DFT results

Within r2SCAN+rVV10 with HSE06 band edges, Cu on Mo's site in 2H-MoSe2 (P63/mmc) (with the pure elements as reservoirs) (remark: not checked against measurements) is found to have a defect formation energy with E$_{F}$ halfway between the VBM and CBM of 4.83 eV and a favored charge state for the Fermi level at the gap center of -1 e.

Mg substituting for Al (Mg$_\text{Al}$) in cubic Al$_{3}$InAs$_{4}$ (P$\bar{4}$3m) (ordered alloy, chemical potentials referenced to the elemental phases) was studied in HSE06 (remark: not checked against measurements), where its defect formation energy with E$_{F}$ halfway between the VBM and CBM equals 0.21 eV, its favored charge state for the Fermi level at the gap center equals -1 e, its formation energy (charge 0, Fermi level at VBM) equals 1.05 eV and its formation energy (charge -1, Fermi level at VBM) equals 1.29 eV.

Within r2SCAN with HSE06 band edges, the Ta interstitial (Ta$_\text{i}$) in tetragonal ZrSiO$_{4}$ (I4$_{1}$/amd) (Δμ$_{i}$ = 0 for all elements, relative to the elemental phases) (remark: a lower state may be missing; an unsure finite-size correction; not checked against measurements) is found to have a defect formation energy with E$_{F}$ halfway between the VBM and CBM of 4.22 eV and a favored charge state for the Fermi level at the gap center of 3 e.

The Ta interstitial (Ta$_\text{i}$) in cubic Al$_{8}$SbAs$_{7}$ (F$\bar{4}$3m) (ordered alloy, chemical potentials referenced to the elemental phases) was studied in HSE06 (remark: a lower state may be missing; a hybrid suits this metal reservoir poorly; not checked against measurements), where its defect formation energy with E$_{F}$ halfway between the VBM and CBM equals 3.21 eV, its favored charge state for the Fermi level at the gap center equals 2 e, its formation energy (charge +2, Fermi level at VBM) equals 1.55 eV, its formation energy (charge +1, Fermi level at VBM) equals 2.44 eV and its formation energy (charge 0, Fermi level at VBM) equals 3.80 eV.